Co6CuAl (P4/mmm) was studied in DFT (PBEsol), where its cell volume per atom equals 11 A^3/atom. Within PBE+D3(BJ), NiIrCl6 (C2) (-1.5% uniaxial strain along [100]) is found to have a net spin moment of 0.1 Bohr magnetons per atom. Within WC, Heusler MnRh2Sn (Fm-3m, cubic) is found to have a net spin moment of 1.2 Bohr magnetons per atom. As measured, it has a saturation moment per atom of 0.775 μB (L2_1). Within PET-MAD-S 1.6 (machine-learned potential), In6P5As (P3m1, trigonal) is found to have a lowest Γ-point phonon frequency excluding acoustic modes (imaginary reported as negative) of 31.57 cm-1. InBNP (P-6m2) (at 1 GPa) was studied in DFT-LDA, where its cell volume per atom equals 16 A^3/atom. Within SCAN, Bi2PbHfO6 (Pmm2) is found to have a ΔE_f of -1.8 eV/atom. Within DFT (PBEsol), ordered Cd0.375Zn0.625S (P3m1, trigonal) is found to have a m_e* of 0.16 m₀. CdMn2Te3 (P3m1, trigonal) (-1% uniaxial strain along [0001]) was studied in DFT (PBEsol), where its electronic DOS in a window of about ±0.4 eV centered on the Fermi energy equals 0.315 states/eV per atom and its largest atomic spin magnetic moment equals 4.160 μ_B. Within PBE+U, GdAuAsSb (P4/nmm, tetragonal) is found to have an a of 4.235 angstrom and a c-axis length of 10.26 angstrom. Rb2As3 (Fmmm, orthorhombic) was studied in DFT (PBE), where its cell volume per atom equals 37 A^3/atom. ordered Cs0.5K0.5I (P-3m1, trigonal) was studied in DFT (PBE), where its D_calc equals 3.323 g/cm3, its average nearest-neighbor distance equals 3.707 angstrom, its a equals 5.184 angstrom, its c-axis length equals 9.142 angstrom and its ⟨d⟩ from the K site to its 6 NNs equals 3.645 angstrom. AuGaSeTe (P-6m2, hexagonal) (on the lattice of InGaSeTe) was studied in PBE+D3(BJ), where its average nearest-neighbor distance equals 2.522 angstrom and its ⟨d⟩ from the Au site to its 4 NNs equals 2.571 angstrom.